Within HISS + one-dimensional multiphonon theory with HSE06 coupling, Mo on Al's site in α-Al2O3 (R-3c) (net spin 3 μB at charge 0 and 2 μB at charge -1) (remark: a lower electronic state was found; from an extrapolated curve; such values missed their lab check badly, and real capture can be far faster) is found to have an electron capture cross section by direct multiphonon emission at 300 K for the defect in charge state 0 of 4e-18 cm².
the reaction Ir(EtCp)(CO)2* + O* → Ir(CO)2* + cyclo[C(CH2CH3)(O)CHCHCHCH]* on Ir(111) precovered with 7.4 O per nm² (1.61 nm² cell) was studied in harmonic transition-state theory on r2SCAN+rVV10//rev-vdW-DF2 (remark: the same calculation in rev-vdW-DF2 missed its lab check on clean surfaces' barriers; the barrier may be too low, as DFT didn't follow the whole path; DFT didn't follow the whole path; may be too fast, as any rise to the separated fragments isn't counted), where its log₁₀(k1/s⁻¹), forward step, per site with θ = 1 for each adsorbed reactant, T = 200 °C equals -2.8, its log₁₀(k1/s⁻¹), forward step, per site with θ = 1 for each adsorbed reactant, T = 300 °C equals 0.0 and its log₁₀(k1/s⁻¹), forward step, per site with θ = 1 for each adsorbed reactant, T = 400 °C equals 2.0.
Within HSE06-D3(BJ)//r2SCAN+rVV10, the etch step (*NH)SiF2(CH3) + HF(g) + NH3(g) → *NH2 + NH3(g) + SiF3(CH3)(g) (HF breaking the last Si-N back bond, with NH3 as the proton's relay) on (101) surface of α-cristobalite SiO2 with a single-silanol density of 4.9 nm⁻² (1.63 nm² cell) (remark: not checked against measurements) is found to have a reaction energy from separated reactants to separated products of -0.37 eV, a reaction energy from separated reactants to separated products at the most favorable site found of -0.54 eV and a ΔE (separated reactants → adsorbed products) of -1.19 eV.
Within r2SCAN, the 20 O atoms (those within 4 Å of the defect) at an O vacancy with one H 4.0 Å away (charge -1; as H on metal; the missing O was bonded to 4 In; the metals nearest to the vacant site are In at 1.7 Å, In at 1.9 Å, In at 2.0 Å, Zn at 3.7 Å and Ga at 3.8 Å) in In-Ga-Zn oxide (amorphous, 4:1:1 metal atomic ratio) (remark: not checked against measurements; a learned potential made the glass; metals trap two of the electrons, and in HSE06 such forms are almost never as stable as charge +1; without the cell's charged background, about 0.2 eV higher per unit of positive charge) is found to have an initial-state ⟨EB(defect) − EB(no defect)⟩ for the O 1s level of the same atoms of -0.04 eV.
the reaction Ni(CH2CHCH2)2* → Ni(CH2CHCH2)* + CH2CHCH2* on Ni-terminated δ-Ni2Si(100) (axes b < a < c) precovered with 22.9 Ni per nm² (1.05 nm² cell) was studied in harmonic transition-state theory on RPBE//rev-vdW-DF2 (remark: no saddle, as the path falls straight to the products; may be too fast, as any rise to the separated fragments isn't counted), where its log10 of the reactive sticking coefficient at 300 °C equals 0.0.
Ba at the Zr position in monoclinic ZrO2 (net spin 1 μB at charge -1 and 0 μB at charge -2) was studied in HSE06 (remark: one charge is never the lowest (negative U); the host also self-traps holes; such energies were too low in their lab check), where its classical (Franck-Condon) emission energy for radiative hole capture at charge -2 equals 0.25 eV and its vertical photoionisation energy for hole release from charge state -1 equals 3.10 eV.
Within rev-vdW-DF2, atomic I coadsorbed with a pre-existing C adlayer (8.6 atoms nm⁻²) on Al-terminated Al3Ta(110) (1.4 nm² cell) (remark: this method missed its lab check on clean surfaces; the surface itself rearranges; the layer rearranges into a lower form than its reference; the layer has a lower arrangement that the search missed; may include a further rebuilding of the surface) is found to have an adsorbate binding energy (negative = attractive) of -3.78 eV.
The metal atom (of those within 4 Å) whose 1s level changes most at interstitial H (charge +1) in amorphous In-Ga-Zn oxide (In:Ga:Zn = 2:2:1) was studied in r2SCAN ΔSCF (remark: not checked against measurements; a learned potential made the glass; without the cell's charged background, about 0.2 eV higher per unit of positive charge; some sites include a lasting rearrangement of the glass), where its maximum ΔEB(Zn 2p) over 11 Zn-occupied sites, referenced to the mean for Zn in the defect-free film equals 0.68 eV.